Computed values

α-cristobalite SiO$_2$(101) surface with 4.9 single silanol groups per nm², band of the Si-O stretch of O bonded to Hf and Si (one mode per cell) at the reacting site after the step O-H* + HfCp(NMe2)3 → O-Hf(NMe2)3* + CpH, 1.6 nm² surface cell; GGA-PBEsol (remark: the product may have lower forms); mean bond length ⟨r⟩ of the stretching bonds: 1.603 Å
β-Si$_3$N$_4$(0001) (NH$_2$: 6.0 nm⁻², NH: 6.0 nm⁻²), band of the symmetric N-H stretch of weakly hydrogen-bonded NH2 bonded to Si (5 modes per cell) at the reacting site before the step N-MoF5* + NH3 → N-MoF4(NH2)* + HF (earlier: MoF6 binds at N-H and loses F as HF; one surface proton had also moved), 1.5 nm² surface cell; r²SCAN+rVV10; mean bond length ⟨r⟩ of the stretching bonds: 1.012 Å; Cartesian force constant of the bonded pair projected onto the bond axis: 41.8 eV/Å²; d$_{HB}$(H···F/N): 2.40 Å
(001) face of silicon (2×1 structure, rest of the surface covered with H), band of the Si-H stretch of SiH bonded to Ge and two Si (one mode per cell) at the reacting site after the step Ge2H6(g) → Ge2H5* + H* (at the two atoms of one dimer (bare Si and bare Ge)), 2.4 nm² surface cell; rev-vdW-DF2 (remark: the product may have lower forms); mean bond length ⟨r⟩ of the stretching bonds: 1.506 Å
bare a-InGaZnO$_4$, band of the antisymmetric Zn-O stretch of O bonded to Al and two Zn (one mode per cell) at the reacting site after the step AlMe2* → AlMe* + Me* (earlier: AlMe3 monomer dissociates at its bond to Me), 1.2 nm² surface cell; rev-vdW-DF2 (remark: one small patch, and a learned potential made the glass; the product may have lower forms); mean bond length ⟨r⟩ of the stretching bonds: 1.943 Å